Simulation summary

GGA-PBEsol predicts that AuBi in P63/mmc has a density of states within about 0.2 eV of the Fermi level of 0.387 states/eV per atom and a mean Fermi velocity of 9.681 10⁵ m/s. r2SCAN+rVV10 gives a rhenium-on-zinc substitution (ReZn) in chalcopyrite ZnSnSb2 (sublattice concentration 1/8) (remark: doubtful: it includes the strain energy of another functional's geometry) a substitution energy of 3.15 eV. DFT-LDA gives a (101) slab of Sc2Sb (approximately 7 Å thick, with Lu on the outermost Sc sites) a density of states within about 0.2 eV of the Fermi level of 1.681 states/eV per atom. GGA-PBEsol gives the (010) surface of BaPdO3 in C2/m (11.3 Å film) a computed band gap of 0.90 eV. r²SCAN gives a neutral carbon-on-chlorine antisite defect (CCl) in a sheet of CoC4N2H4Cl2 (supercell size: 26 atoms) (remark: doubtful) an electron affinity of 3.88 eV. rVV10 predicts that a 2D sheet of TaSn2S4Se2 in C2/m, no. 12 (2-layer) (remark: doubtful: the cells may differ in a second way, such as a distortion that only some of them made, so their differences needn't come from the stated change) has a density of states within about 0.2 eV of the Fermi level of 0.228 states/eV per atom. MACE-MPA-0 (machine-learned potential) gives a tin-on-antimony substitution (SnSb) in Cs2Ba3Cu2Sb2S10 in P-1, no. 2 (sublattice concentration 1/4) a substitution energy of 0.02 eV. PET-OMAD-S (machine-learned potential) gives LaLu3Te2SeS in Pm, no. 6 a transverse speed of sound in a polycrystal of 1.815 km/s and an elastic Debye temperature of 206.8 K.